We ran DD-r²SCAN on Si on As's site next to a vacancy of Ga in zinc-blende GaAs (F-43m) (net spin 0 μB at charge 0 and 1 μB at charge -1) (remark: it has rearranged away from the named sites; the same atoms are lower as another defect; one charge is never the lowest (negative U)) and found that its mass-weighted atomic displacement between the relaxed 0 and -1 charge states is 11.98 amu^½ Å and its ΔR_max between charge states 0 and -1 is 1.67 Å.

When a pair made of C on the N site and an Al vacancy in wurtzite AlN (P6_3mc) (total magnetic moment 0 μB for q = -2 and 1 μB for q = -3, metastable configuration at q = -2) is calculated with DFT-r2SCAN (remark: the pair isn't bound at some charges), the mass-weighted atomic displacement between the relaxed -2 and -3 charge states is 1.21 amu^½ Å and the ΔR_max between charge states -2 and -3 is 0.14 Å.

When Au on the Zr site in monoclinic ZrO2 (P2_1/c) (total magnetization (μB): 1 for q = 0, 0 for q = -1) is calculated with DD-r²SCAN (remark: one charge is never the lowest (negative U)), the mass-weighted atomic displacement between the relaxed 0 and -1 charge states is 2.78 amu^½ Å and the ΔR_max between charge states 0 and -1 is 0.20 Å.

When a pair made of N on the O site and the F interstitial in low quartz (SiO2) (total magnetization (μB): 1 for q = +1, 0 for q = 0) is calculated with DFT-HSE06, the mass-weighted atomic displacement between the relaxed +1 and 0 charge states is 1.92 amu^½ Å and the ΔR_max between charge states +1 and 0 is 0.18 Å.

We ran DD-r²SCAN on N on Si's site next to Se on Si's site in diamond cubic Si (Fd-3m) (net spin 0 μB at charge +1 and 1 μB at charge 0) (remark: depends on the cell's size) and found that its mass-weighted atomic displacement between the relaxed +1 and 0 charge states is 0.54 amu^½ Å and its ΔR_max between charge states +1 and 0 is 0.03 Å.

When Hf on the Al site in theta-Al2O3 (Al sublattice position coordinated by 6 O atoms, mean separation 1.93 Å, total spin magnetization 1 μB (charge state 0), 0 μB (charge state -1)) is calculated with HISS, the mass-weighted atomic displacement between the relaxed 0 and -1 charge states is 3.06 amu^½ Å and the ΔR_max between charge states 0 and -1 is 0.31 Å.

We ran DFT-r2SCAN on Ag on Ge's site in rutile GeO2 (P42/mnm) (net spin 0 μB at charge +1 and 1 μB at charge 0, in a metastable form at charge +1) and found that its mass-weighted atomic displacement between the relaxed +1 and 0 charge states is 0.99 amu^½ Å and its ΔR_max between charge states +1 and 0 is 0.09 Å.

When O-vacancy defect near the interface between GeO2 and Ge(111) (a-GeO2 side, 4.7 Å from interface 1, site with 2 Ge nearest neighbors) is calculated with DFT-HSE06 (remark: one site in one model; one charge is only metastable; this method missed its lab check; includes rebonding), the ΔQ between the relaxed geometries of charge states +2 and 0 is 21.7 amu^½ Å.

We ran DFT-HSE06 on a pair made of Ba on the Hf site and the H interstitial in monoclinic HfO2 (total magnetization (μB): 0 for q = +1, 1 for q = 0) (remark: one charge is never the lowest (negative U)) and found that its mass-weighted atomic displacement between the relaxed +1 and 0 charge states is 4.87 amu^½ Å and its ΔR_max between charge states +1 and 0 is 0.47 Å.

We ran DFT-HSE06 on oxygen at an interstitial site near the junction of orthorhombic-phase Hf0.5Zr0.5O2(100) and amorphous SiO2 (1.2 Å from interface 1 on the a-SiO2 side, q = +2: 1 O + 1 Si neighbours, q = -2: 1 Hf + 1 Si neighbours) (remark: one site in one model; includes a wider rearrangement of the stack; the defect moves or rebonds away from this site; its depth differs with its charge; this method missed its lab check; includes rebonding) and found that its ΔQ between the relaxed geometries of charge states +1 and 0 is 16.3 amu^½ Å.

We ran DFT-HSE06 on Si_Al point defect close to the interface of amorphous Al2O3 on amorphous SiO2 (a-Al2O3 side, 1.0 Å from interface 2, site with 4 O nearest neighbors) (remark: one site in one model; one charge is only metastable; the glass itself may hold the carrier; this method missed its lab check; includes rebonding) and found that its ΔQ between the relaxed geometries of charge states +1 and -1 is 12.1 amu^½ Å.

When interstitial O near the SiO2/Si(110) interface (on the a-SiO2 side, 4.8 Å from interface 1, bonds to Si: 2 at charge 0, 2 at charge -2) is calculated with DFT-HSE06 (remark: one site in one model; a metastable level; the defect moves or rebonds away from this site; its depth differs with its charge; this method missed its lab check; includes rebonding), the ΔQ between the relaxed geometries of charge states 0 and -1 is 21.1 amu^½ Å.